Calculated properties

With r²SCAN+rVV10, we obtain for the band of the symmetric C-H stretch of CH3 bonded to C (2 modes per cell) at the reacting site before the step O-H* + O-SiH2(NEt2)* → (O)2SiH2* + HNEt2 (earlier: SiH2(NEt2)2 binds at O-H and loses NEt2 as HNEt2) on amorphous InGaZnO4 with 6.9 OH per nm² (1.2 nm² cell) (remark: such values missed their lab check in r2SCAN+rVV10; one small patch, and a learned potential made the glass) a harmonic freq. (intensity-weighted avg.) of 3017 cm-1, a fundamental frequency in the Morse oscillator model of 2890 cm-1 and a harmonic wavenumber ν̃ of the deuterated analogue (D instead of H) of 2167 cm-1.

With PBEsol, we obtain for the band of the symmetric C-H stretch of CH3 bonded to In (2 modes per cell) at the reacting site after the step O-H* + InMe3 → O-InMe2* + CH4 on hydroxylated m-HfO2(-111) with 2.3 terminal and 2.3 bridging OH groups per nm² (lateral cell size 1.3 nm²) (remark: such values missed their lab check in r2SCAN+rVV10; another conformer than in r2SCAN+rVV10; noisy force constants; the product may have lower forms) a harmonic freq. (intensity-weighted avg.) of 2957 cm-1.

With r2SCAN, we obtain for Si on La's site next to a vacancy of O in hexagonal La2O3 [P-3m1] (charge +2, at a 6-fold site of O, C1 but nearly Cs symmetry, local vibrational mode: the 4th highest of 4) (remark: its lab check passed, but had no case like this) a harmonic frequency ω of 773 cm-1 and a wavenumber ν̃ in the harmonic approximation (Si-30 replacing Si-28 on the defect's Si site) of 764 cm-1.

Calculations on the band of the symmetric Si-O stretch of OH bonded to Si (mixed with the Si-O stretch of OH bonded to Si; one mode per cell) on amorphous SiO2 with 4.1 OH per nm² (1.5 nm² cell) with r²SCAN+rVV10 (remark: such values missed their lab check in r2SCAN+rVV10; one small patch, and a learned potential made the glass) yield a harmonic frequency ω of 904 cm-1.

With rev-vdW-DF2, we obtain for the band of the Si-N stretch of NH2 bonded to Si (3 modes per cell) at the reacting site before the step N-H* + HfCp(NMe2)3 → N-Hf(C5H5)(NMe2)2* + HNMe2 on β-Si3N4(0001) with 6.0 NH2 and 6.0 NH per nm² (1.5 nm² cell) (remark: such values missed their lab check in r2SCAN+rVV10) a harmonic freq. (intensity-weighted avg.) of 810 cm-1.

With PBEsol, we obtain for the band of the twist of SiH2 bonded to two Ge (one mode per cell) at the reacting site before the step SiH2* → SiH* + H* (bridging neighbouring atoms of two dimers in one row (Ge and Ge)) on otherwise clean Si(001)-2×1, with its top layer of Ge (2.4 nm² cell) a harmonic frequency ω of 534 cm-1.

With rev-vdW-DF2, we obtain for the band of the O-H stretch of OH bonded to three Mo (one mode per cell) at the reacting site after the step H2O → OH* + H* (H2O dissociates at a bond to H) on clean (110) surface of molybdenum (lateral cell size 1.1 nm²) (remark: such values missed their lab check in r2SCAN+rVV10; the product may have lower forms) a harmonic frequency ω of 3600 cm-1.

Calculations on the band of the bend of CH bonded to two C and Pt (the 6th highest in wavenumber of 7 such; 2 modes per cell) at the reacting site after the step Pt(MeCp)Me3 → Pt(MeCp)Me2* + Me* on Ru(0001) + 1/4 ML O (hcp hollows, 2×2) (lateral cell size 1.0 nm²) with rev-vdW-DF2 (remark: such values missed their lab check in r2SCAN+rVV10; the product may have lower forms) yield a harmonic freq. (intensity-weighted avg.) of 850 cm-1.

With RPBE at r²SCAN's lattice, we obtain for the hydrogen-fluorine pair (H_i–F_O) in α-BeO (charge -2, Cs symmetry, local vibrational mode: the highest of 3) a harmonic mode frequency ω (104-site supercell, Brillouin zone sampled at one point) of 2040 cm-1.

With r2SCAN, we obtain for the oxygen-magnesium pair (O_C–Mg_Si) in 4H-CSi (4H polytype, charge -1, Cs symmetry, local vibrational mode: the only one, in a phonon gap) (remark: its lab check passed, but had no case like this) a harmonic frequency ω of 657 cm-1.

With r2SCAN, we obtain for the oxygen-oxygen pair (O_P–O_P) in zinc blende GaP (charge -2, C1 symmetry, local vibrational mode: the highest of 5, mainly a stretch of Ga-O) (remark: the cell may be too small) a harmonic frequency ω of 608 cm-1, a harmonic mode frequency ω (64-site supercell, Brillouin zone sampled at one point) of 614 cm-1 and a harmonic frequency with ¹⁸O replacing ¹⁶O at both O sites of the defect of 577 cm-1.

Calculations on the band of the bend of CH bonded to two C and W (mixed with the C-N stretch of NH bonded to C and two W; the 2nd highest in wavenumber of 7 such; 2 modes per cell) at the reacting site after the step aniline → NHPh* + H* (aniline dissociates at a bond to H) on clean (110) surface of tungsten (lateral cell size 1.1 nm²) with r²SCAN+rVV10 (remark: such values missed their lab check in r2SCAN+rVV10; the product may have lower forms) yield a harmonic freq. (intensity-weighted avg.) of 1114 cm-1 and a harmonic wavenumber ν̃ of the deuterated analogue (D instead of H) of 952 cm-1.

With r2SCAN, we obtain for C on Al's site next to Cl on O's site in α-Al2O3 [R-3c] (charge +1, C1 symmetry, local vibrational mode: the 2nd highest of 3) (remark: its lab check passed, but had no case like this) a harmonic frequency ω of 1014 cm-1 and an ω_harm (¹²C → ¹³C at the defect's C) of 990 cm-1.

Calculations on C on Ge's site next to Si on Ge's site in diamond-cubic Ge [Fd-3m] (at the measured lattice, charge 0, C3v symmetry, local vibrational mode: the 2nd highest of 4, 2-fold degenerate) with HSE06 yield a harmonic mode frequency ω (64-site supercell, Brillouin zone sampled at one point) of 529 cm-1.

Calculations on the band of the antisymmetric C-H stretch of CH3 bonded to Si (6 modes per cell) at the reacting site after the step S-H* + SiMe3(NMe2) → S-SiMe3* + HNMe2 on zinc-blende ZnS(110), with one H2S for each top Zn, a third of them split into SH and H (1.2 nm² cell) with PBEsol (remark: the product may have lower forms) yield a harmonic freq. (intensity-weighted avg.) of 3040 cm-1.